Crystal & System & Functional & Remark & Result \\
\hline
c-BN & substitutional Si impurity at the N site (Si_N) & r2SCAN & - & Bader charge of the Si atom in charge state -1 2.68 e \\
the aqueous cleavage of the Si-N bond of Si(NHSiH3)(NH2)2-NH2 (a cluster model of silicon nitride) by HF & 3 further explicit waters, etchant at 1 mol/L, associative path & ωB97M-V/C-PCM//B3LYP-D4 & this method missed its lab check; the change with temperature is unreliable; ωB97M-V's Si-N barriers are far below those from measured etch rates & log₁₀(k_TST/s⁻¹) per bond (80 °C, [etchant] = 1 M) 8.2 \\
bare Cu(111) & reaction HfCpCl3 → HfCl3* + C5H5* (HfCpCl3 = trichloro(cyclopentadienyl)hafnium) at a full inhibitor layer of aniline (bound by aniline → C6H6N* + ½ H2; 5.4 per nm²), less one molecule per cell,, 1.48 nm² cell, gas at 10 Pa & transition-state theory on optB88-vdW//r2SCAN+rVV10 & not checked against measurements; the product can fall back, so it assumes a further step that takes 1 s; the top may be a constrained point on the way into the layer; with estimated vibrations & base-10 logarithm of the per-site net rate in s⁻¹ at 150 °C, assuming no competing reactions -33.3; base-10 logarithm of the per-site net rate in s⁻¹ at 250 °C, assuming no competing reactions -29.5; base-10 logarithm of the per-site net rate in s⁻¹ at 350 °C, assuming no competing reactions -27.0 \\
single gas-phase pair of neutral Rb and Sb atoms & lowest state found, E(AB) − E(A) − E(B) & scalar-relativistic Hartree-Fock & not checked against measurements & V(r = 2.2 Å) 5.065 eV; V(r = 2.4 Å) 3.024 eV; V(r = 2.6 Å) 1.531 eV; V(r = 2.8 Å) 0.690 eV; V(r = 3 Å) 0.210 eV \\
reaction Cu(acac)2* → Cu(acac)* + acac* on Al-terminated θ-CuAl2(001) precovered with 5.5 CH3 per nm² & 1.83 nm² cell, acac: acetylacetonate & r2SCAN+rVV10//rev-vdW-DF2 & the same calculation in rev-vdW-DF2 missed its lab check on clean surfaces' barriers; the saddle has no imaginary mode on a rigid slab; the surface itself rearranges; the layer rearranges into a higher form than its reference, and a lower one may exist; the clean surface's value is doubtful; it binds differently on the clean surface & coverage-induced shift of the transition-state energy from its clean-surface value, both relative to the gas phase 0.95 eV \\
Ga-Zn-O in the amorphous phase (Ga:Zn at. ratio 2:1) & Zn atom (bonded to 3 O at 1.86 to 1.98 Å), undefected host, quenched structure no. 1 & r2SCAN with semicore states & such values missed their lab check; a learned potential made the glass & ⁶⁷Zn C_Q 48.0 MHz \\
Si substituting for Mo at the (112)[1-10] symmetric tilt grain boundary in C11b MoSi2 & one antisite atom per 0.82 nm² & r2SCAN & not checked against measurements & Rice-Wang change in work of separation per antisite atom, with the antisite atom at its most stable site on either fracture surface (negative = embrittling) -1.91 eV; work-of-separation change per unit area with the antisite atom at its lowest-energy site on either fracture surface -0.37 J m-2; free-surface segregation energy in MoSi2, antisite at its most stable site on either fracture surface, referenced to a bulk substitutional site (negative if bound) -4.72 eV \\
BuOH adsorbed on Si0.5Ge0.5(100)-(2×1), with one H on each dimer atom & coverage 0.82 per nm², intact & r2SCAN+rVV10 & one random arrangement of the alloy & deformation energy of the surface 0.01 eV; ΔE_def of the adsorbate 0.01 eV; interaction energy of adsorbate and substrate frozen in their adsorbed geometries -0.45 eV; nonlocal vdW term of the adsorption energy -0.28 eV \\